Compound & Case & Method & Remark & Result \\
\hline
low-density amorphous InGaZnO$_{4}$ (5.24 g/cm³) & O atom (bonded to 2 In and 2 Zn; 3.83 Å from the defect) at interstitial H (charge -1; as a hydroxyl; nearest metals Zn at 2.7 Å, In at 2.8 Å, Ga at 2.8 Å, In at 3.0 Å and Zn at 3.1 Å) & HSE06 on r²SCAN geometries & such values missed their lab check; a learned potential made the glass; metals trap two of the electrons, and in HSE06 such forms are almost never as stable as charge +1; includes a lasting rearrangement of the glass & quadrupole coupling C_Q of ¹⁷O -2.40 MHz \\
SiO$_{2}$(101) (α-cristobalite, single SiOH: 4.9 nm⁻²) & O atom (in Cl3HOW; bonded to H and W) of the adsorbed product of the step O-WCl4* + H2O → O-WCl3(OH)* + HCl (earlier: WCl5 binds at O-H and loses Cl as HCl), surface coverage 0.61 nm⁻² & HSE06 ΔSCF on r²SCAN+rVV10 geometries & not checked against measurements; the product may have lower forms; less sure, as electrons probably drifted into a level that the hole pulls down & core-level O 1s binding-energy shift (relative to O bonded to 2 H in gaseous H2O) -1.85 eV \\